Simulation summary

compound & case & theory & remark & O 1s binding energy (referenced to the vacuum level of the adsorbate-free surface, calibrated to one measured line) [eV] & O 1s BE shift from the substrate signal [eV] \\
\hline
bare, unpassivated ($\bar{1}$11) surface of the monoclinic polymorph of ZrO$_2$ & surface O atom (bonded to H and 2 Zr; 0.1 Å above the adsorbate-free surface's top heavy atom) beside reacted H2Se (split into HSe (on Zr) and H (on O)), θ = 0.75 nm⁻² & PBEsol ΔSCF on r²SCAN+rVV10 geometries & its lab check passed, but had no case like this; other products may be lower & 536.74 & 1.40 \\